Computed values

Hg₃SeTe₂ (I-4m2) / PBEsol (remark: without LO-TO splitting) / highest optical phonon frequency at Γ 149 cm-1
AlBiInP (P3m1) / PBEsol+D3 (remark: without LO-TO splitting) / highest optical phonon frequency at Γ 410 cm-1
CuInNi₂Sb (P3m1) / PBEsol (remark: without LO-TO splitting) / highest optical phonon frequency at Γ 270 cm-1
Sr2ScNbO6 (C2/m) / MACE-MPA-0 (machine-learned potential) (remark: without LO-TO splitting) / highest optical phonon frequency at Γ 763 cm-1
C₄F₆ (R-3m) / rVV10 (remark: without LO-TO splitting) / highest optical phonon frequency at Γ 2317 cm-1
CSi₃Sn₆ (R3m) / PET-MAD-S 1.6 (machine-learned potential) (remark: without LO-TO splitting) / highest optical phonon frequency at Γ 555 cm-1
Co7Ag (Fmm2) / EAM (force field) (remark: without LO-TO splitting) / highest optical phonon frequency at Γ 306 cm-1
Al₃AsP₆Sb₄ (R3m) / PET-OMat-S (machine-learned potential) (remark: without LO-TO splitting) / highest optical phonon frequency at Γ 453 cm-1
Ti7Cr (I4/mmm) / PBEsol (remark: without LO-TO splitting) / highest optical phonon frequency at Γ 268 cm-1
Cs3RhF6 (R-3) / PET-MAD-S 1.6 (machine-learned potential) (remark: without LO-TO splitting) / highest optical phonon frequency at Γ 515 cm-1
ordered Sc₀.₁₂₅Al₀.₇₅Ga₀.₁₂₅N (P3m1) / SevenNet-0+D3(BJ) (machine-learned potential) (remark: without LO-TO splitting) / highest optical phonon frequency at Γ 816 cm-1
Ba₃Pd₈Pt (R-3m) / PET-OMAD-S (machine-learned potential) (remark: without LO-TO splitting) / highest optical phonon frequency at Γ 218 cm-1
Al₃As₈B₃Ga₂ (P-6m2) / MACE-MPA-0+D3(BJ) (machine-learned potential) (remark: without LO-TO splitting) / highest optical phonon frequency at Γ 618 cm-1
Ca2MgAg4Zn3 (P-4m2) / HSE06 (remark: without LO-TO splitting) / highest optical phonon frequency at Γ 214 cm-1
V4C2InSn (P-6m2) / MACE-MPA-0 (machine-learned potential) (remark: without LO-TO splitting) / highest optical phonon frequency at Γ 518 cm-1
Bi3RuAl2O9 (P-3m1) / PBEsol (remark: without LO-TO splitting) / highest optical phonon frequency at Γ 769 cm-1
titanium monosilicide (Cmmm), +1.5% strain along the [001] axis, no transverse cell relaxation / PBEsol (remark: without LO-TO splitting) / highest optical phonon frequency at Γ 348 cm-1
ordered Ga₀.₈Al₀.₂Sb₀.₄As₀.₆ (Imm2) / PBEsol (remark: without LO-TO splitting) / highest optical phonon frequency at Γ 354 cm-1
YAg2Al2 (I4/mmm) / HSE06 (remark: without LO-TO splitting) / highest optical phonon frequency at Γ 280 cm-1
BiSbTe (P4/nmm) / PET-OMat-S (machine-learned potential) (remark: without LO-TO splitting) / highest optical phonon frequency at Γ 96 cm-1
M-carbon (C) (C2/m) / GFN1-xTB (tight binding) (remark: without LO-TO splitting) / highest optical phonon frequency at Γ 1404 cm-1; vs observed: C (diamond, Fd-3m): highest zone-centre phonon = 1332 cm⁻¹ (single crystal, Raman)
Ge6Si5C5 (Cm) / SevenNet-0 (machine-learned potential) (remark: without LO-TO splitting) / highest optical phonon frequency at Γ 1042 cm-1
HgCd2S2Se (P3m1) / Stillinger-Weber (force field) (remark: without LO-TO splitting) / highest optical phonon frequency at Γ 369 cm-1
Ga₄GePb₄S₁₂ (P-42₁c), (001) plane strained biaxially by +2.4% / PET-OMAD-S (machine-learned potential) (remark: without LO-TO splitting) / highest optical phonon frequency at Γ 384 cm-1